DFT results

According to r²SCAN, a trigonal RuRh₂Ga₃(101̄0) slab (P3̄m1) (3.7 Å film) has a WF of 4.79 eV.

According to HSE06, a (110)-oriented slab of Y₂ZnIn (about 10 Å thick, with Sn for the outermost In) has a WF of 3.69 eV.

According to PBEsol, the (100) surface of Yb3Co (Pnma) (7.1 Å film) has a WF of 2.67 eV.

According to HSE12, a tetragonal Ru₂PtNiAl₄(110) slab (P4/mmm) (6.4 Å film) has a WF of 4.82 eV.

At the r2SCAN+D3(BJ)-ATM level, a rhombohedral Cu₆Al(112̄0) slab (R3̄m) (6.5 Å film) shows a WF of 4.36 eV.

At the r²SCAN level, the (101) surface of Ta2Sn (I4/mmm) (9.8 Å film) shows a WF of 3.34 eV.

According to HSE06, a (100)-oriented slab of RuRh₃ (about 8 Å thick) has a WF of 5.25 eV.

According to PBEsol, the (11-20) surface of AlB2-type HfB2 (P6/mmm) (9.4 Å film) has a WF of 4.36 eV. As measured, HfB2 (P6/mmm) has a work function of 3.85 eV.

At the PBEsol level, a tetragonal SrCa₂Ga₂(100) slab (P4/mbm) (12.3 Å film) shows a WF of 2.56 eV.

At the vdW-DF level, a trigonal TiTaW(112̄0) slab (P3m1) (11.3 Å film) shows a WF of 4.21 eV.

At the SOGGA level, a trigonal Ta₂NbSiC₄(112̄0) slab (P3m1) (4.9 Å film) shows a WF of 4.18 eV.

According to r²SCAN, the (110) surface of Pd2AgSb (Fm-3m) (4.6 Å film) has a WF of 4.37 eV.

According to r²SCAN, the (100) surface of BaPd2GeAs (I4/mmm) (8.8 Å film) has a WF of 3.59 eV.

At the PBEsol level, the (010) surface of Ni2GeSi (Pmc21) (5.6 Å film) shows a WF of 4.45 eV.

According to optB88-vdW, a tetragonal ZrV₄Ru₅(110) slab (P4/mmm) (6.3 Å film) has a WF of 4.32 eV.

According to r2SCAN+rVV10+SOC, a Heusler TiPd₂In(110) slab (9.0 Å film) has a WF of 4.33 eV.

At the vdW-DF3-opt2 level, a (100) film of HfZrZn4 (about 8 Å thick ({11-20} on the underlying hexagonal axes), with Hg for the outermost Zn) shows a WF of 5.08 eV.

At the optB86b-vdW level, a trigonal TaNi₂P₂(101̄1) slab (P3̄m1) (13.8 Å film) shows a WF of 4.72 eV.

At the BLYP level, the (100) surface of Ti4Co (I4/m) (3.5 Å film) shows a WF of 3.34 eV.

At the N12-SX level, a (001)-oriented slab of In₆GaBi₂ (about 8 Å thick (on the ordered crystal's own axes)) (remark: doubtful) shows a WF of 3.46 eV.

At the r²SCAN level, a tetragonal Au₃InSb₂(110) slab (I4/mmm) (5.6 Å film) shows a WF of 4.50 eV.

According to PBEsol, a cubic TiMo₂Al(110) slab (F4̄3m) (8.8 Å film) has a WF of 4.49 eV.

At the LDA level, a hexagonal Cu₃Sn(0001) slab (P6₃/mmc) (8.5 Å film) (remark: doubtful) shows a WF of 4.88 eV.

At the MGGAC level, an orthorhombic V₂Pt(001) slab (Fmmm) (17.6 Å film) shows a WF of 4.91 eV.